DFT results

At the PBEsol level, the band of the bend of OH bonded to Si (the highest in wavenumber of 3 such; one mode per cell) at the reacting site before the step Sn-O-H* + HfCl4 → Sn-O-HfCl3* + HCl (earlier: SnCl4 binds at O-H and loses Cl as HCl, then H2O replaces the grafted group's Cl with OH, releasing HCl (three times)) on α-cristobalite SiO2(101) surface with 4.9 single silanol groups per nm² (simulation cell of 1.6 nm²) (remark: such values missed their lab check in r2SCAN+rVV10) shows a harmonic frequency of 1120 cm^-1.